First-principles data

According to HSE06 ΔSCF on r2SCAN+rVV10 geometries, a surface N atom (bonded to 2 H and Si, and to Hf of the adsorbate; 0.1 Å above the adsorbate-free surface's top heavy atom) beside reacted HfI4 (split into HfI3 (on N) and I (on Si)) on NH2/NH-terminated a-Si3N4 (4.3 NH2 nm⁻², 4.3 NH nm⁻²) (surface coverage 0.86 nm⁻²) (remark: its lab check passed, but had no case like this; one small patch, and a learned potential made the glass; the surface is metastable, as it has a lower form; other products may be lower) has a N 1s BE (vs. E_vac of the adsorbate-free surface, one-point calibration to experiment) of 403.19 eV and a nitrogen 1s core-electron binding energy shift (ΔCEBE) from the same level in the substrate of 2.11 eV.

According to HSE06 on r2SCAN geometries, aluminum interstitial in amorphous Na2Si2O5 (for q = 0, averaged over cells with only the lowest-energy site of each counted) (remark: not checked against measurements; a learned potential made the glass; charge or spin leaves the guest in some cells) has a solution energy relative to an isolated Al atom of -2.72 eV.

According to PBEsol ΔSCF on r2SCAN+rVV10 geometries, a surface O atom (bonded to Si, and to Al of the adsorbate; 0.3 Å below the adsorbate-free surface's top heavy atom) beside the adsorbed product of the step O-AlMe2* + H2O → O-AlMe(OH)* + CH4 (earlier: AlMe3 monomer binds at O-H and loses Me as CH4) on α-cristobalite SiO2(101) surface with 4.9 single silanol groups per nm² (surface coverage 0.61 nm⁻²) (remark: its lab check passed, but had no case like this; the product may have lower forms) has an O 1s BE (vs. E_vac of the adsorbate-free surface, one-point calibration to experiment) of 536.81 eV and an oxygen 1s core-electron binding energy shift (ΔCEBE) from the same level in the substrate of -1.13 eV.

At the RPBE//r2SCAN+rVV10 level, the etch step *Ir + *OH + HCl(g) → *Ir-Cl + H2O(g) (HCl turning OH into H2O; once the site has reacted with 1 HCl) on Ir(111), with a quarter layer of O in fcc hollows (2×2) (1.02 nm² supercell) (remark: not checked against measurements) shows a reaction energy at infinite separation of both reactants and products of -0.91 eV, an energy of the separated products relative to the separated reactants, at the most favourable site found of -0.90 eV and a ΔE_rxn (separated reactants → adsorbed products, before desorption) of -1.21 eV.

According to r2SCAN ΔSCF on r2SCAN+rVV10 geometries, a Ta atom (in C8H24N4Ta; bonded to 4 N, and to 2 W of the surface) of reacted Ta(NMe2)5 (split into C8H24N4Ta (on W) and C2H6N (on W)) on bare (110)-oriented tungsten surface (surface coverage 0.88 nm⁻²) (remark: its lab check passed, but had no case like this; its calibration, in a metal, may not carry over; other products may be lower; less sure for a transition metal in a compound) has a Ta 4f7/2 binding energy (referenced to the Fermi level, calibrated to one measured line) of 23.46 eV.

According to r2SCAN+rVV10, a free-standing (100) film of 6 cation layers cut from θ (C2/m) Al2O3 (indexed on a 11.8 × 2.9 × 5.6 Å cell, in-plane lattice relaxed, with areas as cut, bare) (remark: this method missed its lab check) has an expansion (+) or contraction (−) of the 1–2 cation layer spacing relative to bulk (numbering starts at the outermost layer, both faces averaged) of 0.6 %, an expansion (+) or contraction (−) of the 2–3 cation layer spacing relative to bulk (numbering starts at the outermost layer, both faces averaged) of 0.4 % and an expansion (+) or contraction (−) of the 3–4 cation layer spacing relative to bulk (numbering starts at the outermost layer, both faces averaged) of 0.7 %.

At the r²SCAN level, an interstitial O2 molecule in amorphous In-Ga oxide (In:Ga = 1:5) (charge -2, as a peroxide ion, with O bonded to In at 2.12 Å, In at 2.22 Å, and O bonded to Ga at 1.92 Å, In at 2.55 Å) (remark: a learned potential made the glass) shows an O–O bond distance of 1.513 Å, a highest harmonic vibrational frequency of the defect atoms (host fixed) of 836 1/cm and an average net Bader charge on that O of -0.72 e.

At the PBEsol level, wurtzite AlN with Zn on 16.7% of the cation sites and Zr on 16.7% of the cation sites (stress-free, one quasi-random Al32Zn8Zr8N48 cell) (remark: the same calculation in r2SCAN+rVV10 missed its lab check) shows a k_t² of 13.4 %.

At the HSE06 on r2SCAN geometries level, F-43m SiGe containing 7.3×10²⁰ cm⁻³ of Sn_Si defects (3.12% of Si sites) (ordered alloy, periodically repeated neutral dopants, lattice constants fixed at the undoped r2SCAN values, no SOC) (remark: not checked against measurements) shows a conduction band velocity normalized to the undoped band's at the level one electron per dopant would reach (corrected for the dopant array's band folding) of 1, an unfolded CB spectral weight at EF assuming 1 e⁻ per dopant of 98 %, a Sn character of the conduction band at the Fermi level corresponding to one electron per dopant of 1.7 % and a pre-doping CB weight on the replaced atom at EF for 1 e⁻ per dopant of 1.5 %.

At the r2SCAN+rVV10 level, polar Pca2₁ ZrO2 containing Mg on 6.25% of cation sites together with compensating O-site vacancies on 3.12% of O sites ((001)-oriented film, ε = 0% (biaxial), one Zr30Mg2O62 special quasirandom structure, monodomain, x1 along the long cell axis, x3 along P referenced to fluorite) (remark: not checked against measurements; the polar phase is strongly distorted) shows a d33,f (clamped film, out-of-plane) of -0.67 pm/V.

At the r2SCAN+rVV10//rev-vdW-DF2 level, the reaction Ru(acac)3* → Ru(CH3C(O)CC(CH3)O)(acac)2* + H* on Al-terminated RuAl(100) precovered with 1.2 acac per nm² (1.61 nm² cell, acac: acetylacetonate) (remark: the same calculation in rev-vdW-DF2 missed its lab check on clean surfaces' barriers; the barrier may be too high, as the path starts above the reactants' lowest state) shows a transition-state energy relative to the adsorbed reactant of 2.36 eV and a ΔETS relative to the clean surface (gas-phase reference for both) of -0.28 eV.

At the scalar-relativistic PBE0 level, the Tc + Cs system (two neutral atoms in free space) (lowest state found, referenced to the free atoms) (remark: not checked against measurements) shows an interatomic potential at 0.35 Å of 8857.5 eV, an interatomic potential at 0.4 Å of 6111.9 eV, an interatomic potential at 0.45 Å of 4411.3 eV, an interatomic potential at 0.5 Å of 3278.3 eV, an interatomic potential at 0.6 Å of 1871.2 eV and an interatomic potential at 0.7 Å of 1084.0 eV.